Compound & Symmetry & System & Theory & Remark & Result \\
\hline
monoclinic Ca$_2$In$_2$Bi$_3$ & C2/m, monoclinic & - & PET-OMAD-S (machine-learned potential) & doubtful: it relaxed to a cell whose proportions differ from the given one's by over 8% & volume 32.3 Å^3/atom \\
BeHfSi & P63/mmc & (11-20) surface, 7.4 Å film & GAM & - & surface energy 2.97 J m⁻² \\
monoclinic Ni$_7$Al$_3$ (010) surface & C2/m, monoclinic & 7.3 Å thick layer & WC & doubtful: it includes the strain energy of another functional's geometry & surface energy 2.67 J m⁻² \\
tetragonal La$_2$Cu$_4$P$_3$ & I$\bar{4}$m2, tetragonal & - & DFT-HSE06 & - & mean density of states in a window of roughly ±0.4 eV centred on E$_F$ 0.334 states/eV per atom \\